Simulation summary

r2SCAN+rVV10//rev-vdW-DF2 gives the cleavage of adsorbed SiHF3 into adsorbed SiHF2 and one F adatom on the Si-terminated (021) face of TiSi2 in the C49 structure (lattice constants ordered a < c < b) (remark: not checked against measurements) an energy of reaction with all species adsorbed separately of -0.50 eV. r2SCAN+rVV10 gives the ligand transfer F* + Si(CH3)4 → CH3* + SiF(CH3)3, which hands CH3 to a top Ca atom (originally bonded to 7 F) on (111) surface of CaF2 (1.52 nm² slab cell) a net Bader charge on the reacting F atom at the saddle point of -0.90 e, a net Bader charge on the reacting Si atom at the saddle point of 2.98 e and a net Bader charge on the reacting C atom at the saddle point of -0.52 e. PBEsol + Boltzmann transport with a constant mean free path gives Heusler GaTiNi2 (r2SCAN-optimized geometry) (remark: not checked against measurements; the lattice has imaginary phonons at 295 K in one or more functionals) a transverse ordinary magnetoresistance Δρ/ρ_0 (three-axis mean, B × mean free path = 100 T·nm) of 1.3 %, a transverse ordinary magnetoresistance Δρ/ρ_0 (three-axis mean, B × mean free path = 1000 T·nm) of 36 %, an orbital contribution to the longitudinal magnetoresistance at Bλ = 100 T nm, averaged over x, y and z of 0.86 % and an orbital contribution to the longitudinal magnetoresistance at Bλ = 1000 T nm, averaged over x, y and z of 13 %. DFT-r2SCAN gives CsCl-type RuSi (remark: not checked against measurements) a squared Drude plasma energy of 33.1 eV². rev-vdW-DF2 predicts that the reaction Al(C2H5)2(hfac)* → Al(C2H5)2* + hfac* on Al-terminated θ-CuAl2(001) (hfac: hexafluoroacetylacetonate) (remark: this method missed its lab check; the barrier may be too low, as DFT didn't follow the whole path; DFT didn't follow the whole path) has a barrier height from the adsorbed reactant to the transition state of 1.17 eV and a transition-state energy referenced to the vapor-phase reactant of -1.38 eV. RPBE predicts that a lone W ad-atom on Rh(111) (remark: the same calculation in r2SCAN+rVV10 missed its lab check on barriers) has an activation energy for adatom hopping along the easiest direction of 0.435 eV. r2SCAN ΔSCF on HSE06 geometries predicts that an O atom (bonded to 1 Si at 1.65 Å and 2 Hf at 2.01 to 2.28 Å; 0.5 Å into the amorphous HfO2 from the interface) in a stack of amorphous HfO2 on amorphous SiO2 (model 2) (remark: atoms' shifts narrowly missed their lab check; one small model of the interface) has an E_B − ⟨E_B⟩ for O 1s (average taken inside the amorphous HfO2) of 1.27 eV. r2SCAN on a learned potential's geometries predicts that an additional H atom in a-Ru50Ta50 (averaged over cells) (remark: a learned potential made the glass) has a mean hop length along the easiest endless path of 1.4 Å. RPBE + dilute-defect thermodynamics with r2SCAN vibrations gives Pd vacancy in Pd2Al3 in P-3m1 (remark: the same calculation in r2SCAN missed its lab check on diffusion in compounds) a lg c_d at thermal equilibrium, 400 °C, stoichiometric material, c_d per lattice site of -6.7, a log₁₀ of the thermal-equilibrium defect concentration per lattice site at 400 °C for an 0.2 at.% Al excess of -6.2 and a log₁₀ of the thermal-equilibrium defect concentration per lattice site at 400 °C for an 0.2 at.% Pd excess of -7.5. DD-r2SCAN predicts that interstitial H next to interstitial O in diamond cubic Si in Fd-3m (net spin 0 μB at charge +1 and 1 μB at charge 0) (remark: one charge is never the lowest (negative U); such barriers missed their lab check, and real ones can be far lower) has a Marcus activation energy for electron capture by the defect in charge state +1 of 0.11 eV and a Marcus barrier for hole capture in charge state 0 of 2.22 eV. r2SCAN + T-matrix and Boltzmann transport gives Ge on Al's site in α-Al2O3 in R-3c (charge +1, no free-carrier scattering, 1e20 defects/cm³, averaged over directions) (remark: this method missed its lab check on dopants that give free carriers; the defect's scattering is probably a little low) a relative reduction in κ_ph (300 K) of 13 % and a 300 K thermal resistivity rise due to defects of 3.8 m K/kW. HSE06 ΔSCF on r2SCAN geometries gives a Zn atom (neighbours O at 1.91, 1.92, 2.02 and 2.02 Å; nearest metal In at 2.88 Å) in non-crystalline In–Ga–Zn oxide with [In]:[Ga]:[Zn] = 4:2:3 (defect-free, melt-quenched sample 1) (remark: not checked against measurements; a learned potential made the glass) a Zn 2p core-level shift (CLS) from the mean Zn binding energy in the pristine film of 0.15 eV. RPBE//r2SCAN+rVV10 predicts that the reaction AlH2* + F* + H2(g) → AlH3* + HF(g) at the added Al atom (originally bonded to 5 F) on α-AlF3(01-12) + 1 AlF3 (1.92 nm² slab cell) (remark: not checked against measurements; a state may be metastable) has a reaction energy ΔE for taking up the ligand of 1.95 eV. DFT-HSE06 predicts that Al on In's site with added H near the interface of amorphous Al2O3 on amorphous In3GaZn2O8 (6.6 Å into the amorphous In3GaZn2O8 from interface 1) (remark: one site in one model; includes a wider rearrangement of the stack; not checked against measurements) has a H dissociation energy to interstitial H 5.3 Å into a-In3GaZn2O8, E_F at the VBM of a-In3GaZn2O8 of 1.07 eV. harmonic transition-state theory on rev-vdW-DF2 gives the reaction CH3CH* → CH2CH* + H* on Si-terminated Mo5Si3(110) (remark: this method missed its lab check on barriers) a 200 °C forward rate constant, log10(k/s⁻¹) of 4.6, a 300 °C forward rate constant, log10(k/s⁻¹) of 6.0, a 400 °C forward rate constant, log10(k/s⁻¹) of 7.0 and a log10 of the reverse rate coefficient in s⁻¹ per surface site at 300 °C, for unit coverages of the reacting species of 4.5. harmonic transition-state theory on rev-vdW-DF2 predicts that the surface reaction CH3OH_ads → CH3_ads + OH_ads at the Al/Ni-terminated (110) surface of NiAl (remark: this method missed its lab check on barriers; a structure isn't fully relaxed) has a 200 °C forward rate constant, log10(k/s⁻¹) of 1.1, a 300 °C forward rate constant, log10(k/s⁻¹) of 3.4, a 400 °C forward rate constant, log10(k/s⁻¹) of 5.0, a log10 of the reverse rate coefficient in s⁻¹ per surface site at 300 °C, for unit coverages of the reacting species of -0.7 and a common logarithm of the reaction probability per molecule striking the surface from the gas at 300 °C of -6.6. r2SCAN-D4//ωB97X-D3(BJ) gives the gas-phase EI fragmentation pathway SnCl4(NH3) + e⁻ → [SnCl4]⁺ + NH3 + 2e⁻ (remark: not checked against measurements) a 0 K thermochemical limit for the reaction of 11.66 eV. PBE0-D3(BJ)//ωB97X-D3(BJ) predicts that dissociative electron capture by gaseous ZrI3 to give ZrI2⁻ and atomic iodine (remark: not checked against measurements; includes a large, rough spin-orbit shift; a ground state's spin is unsure) has a 0 K thermochemical limit for the reaction of 2.23 eV. r2SCAN+rVV10 gives the etch step (*O)3SiF + MeOH(g) → (*O)2SiF(OCH3) + *OH (MeOH breaking the Si-O back bond) on amorphous SiO2 surface with a coverage of 4.1 OH/nm² (cleavage of the 1.63 Å bond of the Si initially coordinated by F at 1.58 Å and O at 1.60, 1.61 and 1.63 Å, cell area 1.45 nm²) (remark: one patch of a glass that a learned potential made; one site of one small amorphous model; the reference surface relaxed to a lower form; the surface is metastable, as it has a lower form; charges from the smooth valence density) a q_Bader(reacting Si) at the TS of 3.25 e and a q_Bader(reacting H) at the TS of 0.67 e. DFT-r2SCAN gives an In atom (neighbours O at 2.12, 2.17, 2.18, 2.19, 2.31, 2.31 and 2.52 Å; nearest metal Zn at 2.94 Å) in amorphous In-Ga-Zn oxide (In:Ga:Zn = 2:1:3) (defect-free, quenched sample 1) (remark: not checked against measurements; a learned potential made the glass) an In 1s binding energy shift in the initial-state approximation, relative to the In mean in the pristine film of -0.25 eV. ωB97M-V/SMD//B3LYP-D4 with no outer waters gives the aqueous [Ca(H2O)9]²⁺ ion (tricapped trigonal prismatic, singlet) an energy of the highest occupied molecular orbital of -11.918 eV, a lowest virtual orbital energy ε_L (possibly a diffuse state) of 0.294 eV, an implicit solvation energy of -825.2 kJ/mol and a μ (center-of-mass origin) of 3.21 D. HSE06 on r2SCAN geometries gives an In atom (with a share of the trapped electrons; neighbours O at 2.11, 2.13 and 2.25 Å; nearest metal Zn at 2.76 Å; 2.4 Å from the defect) at interstitial H (charge -1; as a hydroxyl; nearest metals Zn at 2.2 Å, In at 2.4 Å, In at 2.6 Å, In at 2.7 Å and Ga at 3.0 Å) in non-crystalline In–Ga–Zn oxide with [In]:[Ga]:[Zn] = 3:1:2 (remark: such values missed their lab check, which had only other elements; a learned potential made the glass; metals trap two of the electrons, and in HSE06 such forms are almost never as stable as charge +1) a C_Q(¹¹⁵In) of -439 MHz and a η_Q of 0.48. transition-state theory on HSE06-D3(BJ)//r2SCAN+rVV10 with a CCSD(T) cluster correction gives the reaction GeH3SiH3(g) + H* → GeH3* + SiH4(g) (exchange with a surface group; the molecule's Ge atom gives one of its own H atoms to the leaving group, and takes the surface's) at a surface Ge atom next to Ge on H-passivated Si(001)-2×1 (A_cell = 2.36 nm²) (remark: not checked against measurements) a decadic logarithm of the unimolecular rate constant (s⁻¹) for reaction of the adsorbed complex at 800 °C of 5.5 and a decadic logarithm of the unimolecular rate constant (s⁻¹) for reaction of the adsorbed complex at 1000 °C of 6.8. r2SCAN-D4//ωB97X-D3(BJ) predicts that the gas-phase dissociation As(SH) → As + SH (remark: not checked against measurements) has a bond dissociation energy (BDE) at 0 K of 2.61 eV. DFT-HSE06 predicts that an oxygen vacancy complexed with an oxygen vacancy (V_O–V_O) in hexagonal La2O3 (charge +1, spin 1/2, on the O site with 6 La at a mean 2.73 Å and the O site with 4 La at a mean 2.39 Å, about Cs symmetry, nucleus: La with 6 O at 2.33 to 2.74 Å, 6.69 Å from the atom with the most spin) has a net spin within the atom's Voronoi cell of 0.084 electrons, a s-orbital spin population in the atom's PAW sphere of 0.002 electrons, a net p-electron spin within the atom's projector augmented-wave sphere of 0.006 electrons, a d-projected spin magnetization within the atom's PAW sphere of 0.015 electrons and a f-electron spin density integrated over the atomic PAW sphere of 0.003 electrons. binary-encounter-Bethe (BEB) theory on Hartree-Fock orbitals with an ωB97M-V threshold gives gaseous IrCp(C2H4) (name: (cyclopentadienyl)(ethylene)iridium) (remark: not checked against measurements; Hartree-Fock's electronic state may differ from DFT's) a total electron ionization (EI) cross-section maximum of 22.5 Å² and an electron energy at the peak of the ionisation cross section of 73 eV. ωB97X-D3(BJ) gives gaseous CH2=CHCN (name: acrylonitrile) a Hirshfeld charge of the CH2 group of 0.10 e, a Hirshfeld charge of the CH group of 0.05 e, a Hirshfeld atomic charge of the C with no bonds to H of 0.08 e and a Hirshfeld charge on N of -0.23 e. HSE06-D3(BJ)//r2SCAN+rVV10 gives a neutral Sc atom on Al's site in bare AlN(10-10) surface (in-plane supercell area 1.23 nm²) (remark: r2SCAN+rVV10 missed its lab check) a surface segregation energy referenced to layer 6, negative if favored of -1.03 eV, a 6th-to-2nd-layer segregation energy, negative when segregation is favoured of -0.11 eV, a subsurface segregation energy from layer 6 to layer 3, negative if favored of -0.13 eV and a segregation energy from layer 6 to layer 4, negative if favorable of -0.01 eV. RPBE predicts that a lone Ta ad-atom on Ir(111) (remark: the same calculation in r2SCAN+rVV10 missed its lab check on barriers) has an activation energy for adatom hopping along the easiest direction of 0.556 eV. PBE0-D3(BJ)//ωB97X-D3(BJ) predicts that the OH⁻ + SnH2(OH) fragmentation channel in DEA to gaseous SnH2(OH)2 (remark: not checked against measurements) has a 0 K thermochemical limit for the reaction of 2.22 eV. HSE06 ΔSCF on r2SCAN+rVV10 geometries gives a C atom (bonded to 3 H and C) of intact adsorbed EtSH on hydroxylated monoclinic HfO2 (-111) facet with 2.3 terminal OH and 2.3 μ-OH groups per nm² (0.76 nm⁻² coverage) (remark: its lab check passed, but had no case like this) an E_B(C 1s) (adsorbate-free surface E_vac = 0, calibrated to one experimental line) of 290.20 eV. r2SCAN-D4//PBE0-D3(BJ) gives the gas-phase reaction Sn(NiPr2)4 → Sn(NHiPr)(NiPr2)3 + propene (remark: not checked against measurements) a one-step enthalpic barrier at 298 K of 244.4 kJ/mol.